compound, system, theory, remark, Arrhenius activation energy of the reaction from the adsorbed state (400 °C) [eV], log10 of the prefactor of the reaction from the adsorbed state in s⁻¹ (400 °C)
clean TiN (100) facet, "reaction [C2H5O]* + MoF6 → F* + [C2H5O]MoF5 at a full inhibitor layer of ethanol (bound by EtOH → C2H5O* + ½ H2; 6.7 per nm²), 1.78 nm² cell, gas at 10 Pa", transition-state theory on r²SCAN+rVV10, "not checked against measurements; each molecule is taken to wait as the bound ion; from a constrained structure, not a true saddle; its electronic state is in doubt; the adsorbed precursor is ionized, so this holds only at about one per cell; the top may be a constrained point on the way into the layer; with estimated vibrations", 1.14, 12.2